Task: estimate the SCAN+rVV10 result for Zn2Sc2S2Se3 (space group P-3m1).
Answer: average electron effective mass 0.53 m₀

Task: estimate the r2SCAN+rVV10 result for YScGaN3 (space group Imm2).
Answer: average electron effective mass 0.38 m₀

Q: What does SCAN give for hcp Ar (space group P63/mmc)?
A: The average electron effective mass is 0.61 m₀.
In the lab, Ar (solid, Fm-3m) shows an electron mass of 0.45 m_e (from Wannier series of CH3I impurity, impurity exciton spectra).

Task: estimate the SCAN result for CsAlTe2 (space group C2/c).
Answer: average electron effective mass 0.70 m₀

Q: What does DFT (LDA) give for SiCl2F3I (space group Cmce)?
A: The average electron effective mass is 1.76 m₀.

Task: estimate the DFT-r2SCAN result for Cs2GeTe2 (space group Ibam) (remark: doubtful).
Answer: average electron effective mass 1.14 m₀

Q: What does DFT-HSE06 give for CsRbK2Sr4Bi4 (space group I4mm) (-0.8% biaxial strain in the (001) plane)?
A: The average electron effective mass is 0.17 m₀.

Q: What does LAK give for In2NbSbO8 (space group P2)?
A: The average electron effective mass is 0.40 m₀.

Task: estimate the DFT-r2SCAN result for Be2BO3H (space group R-3c) (+3% biaxial strain in the (0001) plane, other dimensions held).
Answer: average electron effective mass 1.42 m₀

Task: estimate the DFT (LDA) result for Ba2InGaO5 (space group Cm) (+0.5% biaxial strain in the (001) plane).
Answer: average electron effective mass 0.31 m₀

Q: What does WC give for perovskite KZnF3 (-1.2% biaxial strain in the (110) plane)?
A: The average electron effective mass is 0.44 m₀.

Task: estimate the rVV10 result for C7H10O5 (space group P21) (at 6 GPa).
Answer: average electron effective mass 4.66 m₀

Q: What does DFT (LDA) give for InAl5Sb6 (space group Pm) (+1% biaxial strain in the (001) plane) (remark: doubtful: the result may have an error that comes from the set-up or the analysis)?
A: The average electron effective mass is 0.15 m₀.

Task: estimate the DFT (LDA) result for tetragonal CsPbBr3 (-2% uniaxial strain along [001]) (remark: doubtful: the result may have an error that comes from the set-up or the analysis).
Answer: average electron effective mass 0.26 m₀

Task: estimate the vdW-DF result for Mg5TeSe4 (space group Immm) (+1% biaxial strain in the (100) plane) (remark: doubtful).
Answer: average electron effective mass 0.29 m₀

Task: estimate the DFT-PBEsol result for NaLiZnS2 (space group P3m1) (+1.5% biaxial strain in the (0001) plane, other dimensions held).
Answer: average electron effective mass 0.20 m₀

Q: What does PBEsol+D3(BJ) give for Rb3SbF6 (space group R3) (-1% biaxial strain in the (0001) plane)?
A: The average electron effective mass is 1.82 m₀.

Q: What does r2SCAN+D3(BJ) give for α-N (space group Pa-3)?
A: The average electron effective mass is 1.75 m₀.

Task: estimate the DFT-HSE06 result for CsKZn2Sb2 (space group P-3m1).
Answer: average electron effective mass 0.09 m₀

Q: What does DFT-PBEsol give for wurtzite AlAs (space group P63mc) (-2% uniaxial strain along [0001]) (remark: doubtful)?
A: The average electron effective mass is 0.18 m₀.
When unstrained AlAs (F-43m) is measured, the electron mass is 0.71 m_e (low temperature).

Task: estimate the LAK result for chalcopyrite MgSiP2 (-4.5% uniaxial strain along [110]).
Answer: average electron effective mass 0.36 m₀

Task: estimate the r2SCAN+D3(BJ) result for W2S3Se (space group Cm) (+2.4% biaxial strain in the (100) plane) (remark: doubtful).
Answer: average electron effective mass 0.42 m₀

Task: estimate the DFT-r2SCAN result for ScPO4 (space group Cmcm).
Answer: average electron effective mass 1.34 m₀

Task: estimate the DFT-r2SCAN result for Li2Sc2SiS6 (space group Cc) (remark: doubtful).
Answer: average electron effective mass 2.87 m₀

Task: estimate the optB86b-vdW result for C6H3I3 (space group P2_12_12_1).
Answer: average electron effective mass 1.24 m₀

Q: What does r2SCAN+rVV10 give for Li2InNiF8 (space group Cmmm) (remark: doubtful)?
A: The average electron effective mass is 3.09 m₀.

Task: estimate the DFT-PBEsol result for Tl4MnSnF12 (space group R-3m) (+0.5% biaxial strain in the (0001) plane) (remark: doubtful).
Answer: average electron effective mass 7.90 m₀

Task: estimate the DFT-HSE06 result for Ca3Lu3As2PS3 (space group Cm) (remark: doubtful).
Answer: average electron effective mass 0.29 m₀

Q: What does TASK give for Au2HgSiS2Se2 (space group Fmm2)?
A: The average electron effective mass is 0.11 m₀.

Task: estimate the revTPSS result for a nanosheet of Ge2Bi2S5.
Answer: average electron effective mass 0.15 m₀

Q: What does DFT-r2SCAN give for Hg2Mg3Te5 (space group R3m)?
A: The average electron effective mass is 0.08 m₀.

Q: What does DFT-r2SCAN give for Mg6SSeTe4 (space group P3m1) (+3.38% shear strain between [0001] and [11-20])?
A: The average electron effective mass is 0.28 m₀.